- amorphous Ga-Zn mixed oxide with a molar Ga-to-Zn ratio of 1:5, Zn atom (bonded to 4 O; 3.82 Å from the defect) at interstitial H (charge -1; as a hydroxyl; nearest metals Zn at 2.3 Å, Zn at 2.5 Å, Zn at 2.8 Å, Zn at 3.0 Å and Zn at 3.4 Å): HSE06 on r2SCAN geometries (remark: such values missed their lab check; a learned potential made the glass; metals trap two of the electrons, and in HSE06 such forms are almost never as stable as charge +1; includes a lasting rearrangement of the glass) quadrupole coupling C_Q of ⁶⁷Zn -19.6 MHz
- amorphous Ga-Zn mixed oxide with a molar Ga-to-Zn ratio of 1:1, Zn atom (bonded to 4 O; 2.52 Å from the defect) at interstitial H (charge -1; as a hydroxyl; nearest metals Zn at 2.4 Å, Zn at 2.5 Å, Ga at 2.6 Å, Ga at 2.7 Å and Zn at 2.7 Å): DFT-r2SCAN (remark: such values missed their lab check; a learned potential made the glass; metals trap two of the electrons; includes a lasting rearrangement of the glass) quadrupole coupling C_Q of ⁶⁷Zn -26.4 MHz, field-gradient asymmetry η 0.53
- amorphous In-Zn mixed oxide with a molar In-to-Zn ratio of 1:3, Zn atom (bonded to 4 O; 3.29 Å from the defect) at interstitial H (charge -1; as H on metal; nearest metals Zn at 1.7 Å, Zn at 1.8 Å, Zn at 2.4 Å, Zn at 3.0 Å and Zn at 3.3 Å): DFT-r2SCAN (remark: such values missed their lab check; a learned potential made the glass; it may ionize in a larger cell; usually not the lowest form at this charge) quadrupole coupling C_Q of ⁶⁷Zn 23.8 MHz, field-gradient asymmetry η 0.31
- amorphous In-Zn mixed oxide with a molar In-to-Zn ratio of 1:2, Zn atom (bonded to 4 O; 2.97 Å from the defect) at interstitial H (charge -1; as H on metal; nearest metals Zn at 1.8 Å, In at 2.0 Å, Zn at 2.8 Å, Zn at 3.0 Å and In at 3.0 Å): DFT-r2SCAN (remark: such values missed their lab check; a learned potential made the glass; usually not the lowest form at this charge) quadrupole coupling C_Q of ⁶⁷Zn 45.2 MHz, field-gradient asymmetry η 0.34
- amorphous Ga-Zn mixed oxide with a molar Ga-to-Zn ratio of 1:2, Zn atom (bonded to 4 O; 2.40 Å from the defect) at interstitial H (charge -1; as a hydroxyl; nearest metals Zn at 2.4 Å, Zn at 2.5 Å, Ga at 2.6 Å, Zn at 2.7 Å and Ga at 3.2 Å): HSE06 on r2SCAN geometries (remark: such values missed their lab check; a learned potential made the glass; the structure isn't a minimum in HSE06; metals trap two of the electrons, and in HSE06 such forms are almost never as stable as charge +1; includes a lasting rearrangement of the glass) quadrupole coupling C_Q of ⁶⁷Zn 23.5 MHz
- a-In–Ga–Zn–O with cation ratio In:Ga:Zn = 1:1:4, Zn atom (bonded to 4 O; 3.17 Å from the defect) at interstitial H (charge -1; as H on metal; nearest metals Zn at 1.9 Å, In at 1.9 Å, Zn at 2.2 Å, Zn at 2.5 Å and Zn at 3.2 Å): LAK on r2SCAN geometries (remark: such values missed their lab check; a learned potential made the glass; usually not the lowest form at this charge; includes a lasting rearrangement of the glass; the sign means little, as η is near 1) quadrupole coupling C_Q of ⁶⁷Zn -15.2 MHz
- amorphous In-Ga-Zn oxide (In:Ga:Zn = 2:1:3), Zn atom (bonded to 3 O; 3.78 Å from the defect) at an O vacancy (charge 0; the missing O was bonded to 1 Ga and 2 Zn; nearest metals Ga at 1.4 Å, Zn at 1.5 Å, Zn at 2.1 Å, Zn at 3.1 Å and In at 3.5 Å): HSE06 on r2SCAN geometries (remark: such values missed their lab check; a learned potential made the glass) quadrupole coupling C_Q of ⁶⁷Zn 52.2 MHz
- amorphous In-Zn mixed oxide with a molar In-to-Zn ratio of 1:5, Zn atom (bonded to 4 O; 3.32 Å from the defect) at interstitial H (charge -1; as H on metal; nearest metals Zn at 1.6 Å, Zn at 1.7 Å, Zn at 2.4 Å, Zn at 2.5 Å and In at 3.1 Å): LAK on r2SCAN geometries (remark: such values missed their lab check; a learned potential made the glass; usually not the lowest form at this charge; the sign means little, as η is near 1) quadrupole coupling C_Q of ⁶⁷Zn 25.8 MHz
- amorphous In-Zn mixed oxide with a molar In-to-Zn ratio of 2:1, Zn atom (bonded to 4 O and 1 H; to 4 O without the defect; 2.19 Å from the defect) at interstitial H (charge -1; as H on metal; nearest metals In at 1.8 Å, Zn at 2.2 Å, Zn at 2.5 Å, In at 2.7 Å and In at 3.0 Å): LAK on r2SCAN geometries (remark: such values missed their lab check; a learned potential made the glass; usually not the lowest form at this charge; includes a lasting rearrangement of the glass) quadrupole coupling C_Q of ⁶⁷Zn -20.5 MHz
- a-In–Ga–Zn–O with cation ratio In:Ga:Zn = 1:3:6, Zn atom (bonded to 5 O at 2.03 to 2.24 Å), defect-free quenched configuration #7: DFT-r2SCAN (remark: such values missed their lab check; a learned potential made the glass) quadrupole coupling C_Q of ⁶⁷Zn 17.6 MHz, field-gradient asymmetry η 0.46
- a-In–Ga–Zn–O with cation ratio In:Ga:Zn = 1:4:1, Zn atom (bonded to 4 O; 3.76 Å from the defect) at an O vacancy holding one H (charge -1; as H on metal; the missing O was bonded to 1 In, 1 Ga and 1 Zn; nearest metals Ga at 1.5 Å, In at 1.8 Å, Zn at 2.3 Å, In at 3.4 Å and Ga at 3.6 Å): DFT-r2SCAN (remark: such values missed their lab check; a learned potential made the glass; metals trap two of the electrons, and in HSE06 such forms are almost never as stable as charge +1; the sign means little, as η is near 1) quadrupole coupling C_Q of ⁶⁷Zn 21.5 MHz, field-gradient asymmetry η 0.93